Calculated properties

tellurium impurity in 4-µm-thick silicon with a doping concentration of 1×10^16 cm^-3; drift-diffusion with capture rates from HSE06-corrected PBE levels and PBE couplings; log10 dark current: -19.2 A/cm²